compound & system & theory & remark & (+1/-1) charge transition level above the Ge VBM [eV] \\
\hline
interstitial hydrogen near the Al$_{2}$O$_{3}$/Ge(001) heterointerface & 2.2 Å into the amorphous Al2O3 from interface 2, the lower (001) face of Ge against Al2O3, bonded to 1 O at charge +1, bonded to 1 O at charge -1 & TASK & one site in one model; the H stays a proton, with its electrons on the stack's own atoms; the same calculation in HSE06 missed its lab check & 0.41 \\